C15 Fe2Lu (Fd-3m, no. 227) by PBEsol -> volume 14 Å³/atom